{"compound": "TiAuAl2", "space_group": "P4/mmm, no. 123", "system": "substitutional zirconium on the titanium site, 8.33% Zr substitution", "method": "DFT (r2SCAN)", "average DOS within approximately ±0.4 eV of the Fermi level [states/eV per atom]": 0.446}
{"compound": "SrAuAg", "space_group": "Pnma, no. 62", "method": "DFT-PBEsol", "average DOS within approximately ±0.4 eV of the Fermi level [states/eV per atom]": 0.344}
{"compound": "VNi2Si3", "space_group": "R3m, no. 160", "method": "rev-vdW-DF2", "average DOS within approximately ±0.4 eV of the Fermi level [states/eV per atom]": 0.529}
{"compound": "La2Sc", "space_group": "R32, no. 155", "method": "hybrid DFT (HSE06)", "average DOS within approximately ±0.4 eV of the Fermi level [states/eV per atom]": 1.273}